{"formula": "oxygen-assisted abstraction Ir(CH2CHCH2)3* + O* → Ir(CH2CHCH2)2(CH2CCH2)* + OH* on Ir(111) precovered with 5.0 O per nm²", "case": "1.61 nm² cell", "xc": "harmonic transition-state theory on rev-vdW-DF2", "remark": "this method missed its lab check on clean surfaces' barriers; may be too fast, as any rise to the separated fragments isn't counted", "log10 of the forward rate constant in s⁻¹ (200 °C, per site at unit coverages)": 4.3, "log10 of the forward rate constant in s⁻¹ (300 °C, per site at unit coverages)": 5.8, "log10 of the forward rate constant in s⁻¹ (400 °C, per site at unit coverages)": 6.9}
{"formula": "hydrogen-assisted abstraction RhCl3* + H* → RhCl2* + HCl* on Rh(111) precovered with 11.9 H per nm²", "case": "1.01 nm² cell", "xc": "harmonic transition-state theory on RPBE//rev-vdW-DF2", "remark": "the barrier may be too high, as the path starts above the reactants' lowest state; the barrier may be too low, as DFT didn't follow the whole path; DFT didn't follow the whole path; may be too fast, as any rise to the separated fragments isn't counted", "log10 of the forward rate constant in s⁻¹ (200 °C, per site at unit coverages)": -1.5, "log10 of the forward rate constant in s⁻¹ (300 °C, per site at unit coverages)": 1.1, "log10 of the forward rate constant in s⁻¹ (400 °C, per site at unit coverages)": 3.0}
{"formula": "reaction MoO2(acac)2* → MoO(acac)2* + O* on Mo(110) precovered with 9.1 O per nm²", "case": "1.75 nm² cell, acac: acetylacetonate", "xc": "harmonic transition-state theory on optB88-vdW//rev-vdW-DF2", "remark": "the same calculation in rev-vdW-DF2 missed its lab check on clean surfaces' barriers; the saddle is mainly another motion than the bond's breaking; may be too fast, as any rise to the separated fragments isn't counted", "log10 of the forward rate constant in s⁻¹ (200 °C)": 8.7, "log10 of the forward rate constant in s⁻¹ (300 °C)": 9.5, "log10 of the forward rate constant in s⁻¹ (400 °C)": 10.0, "log10 of the reaction probability per collision from the gas (300 °C, if the layer doesn't block it)": 0.0}